DFT results

Within HISS, Au4Al in I4/m is found to have a calculated E<sub>g</sub> of 0.0 eV. Experimentally, Au4Al (cubic) has a band gap of 0 eV (metallic, no gap).